Computed values

BaIr₂Zn₂B (P4/mmm); r²SCAN; heat of formation: -0.46 eV atom⁻¹
MnPd2Zn (P4/mmm); r²SCAN; heat of formation: -0.54 eV atom⁻¹
LaPt₂Ga (Pnma); r²SCAN; heat of formation: -1.11 eV atom⁻¹
LiTlMnBr₆ (P312); r²SCAN+U+rVV10; heat of formation: -1.01 eV atom⁻¹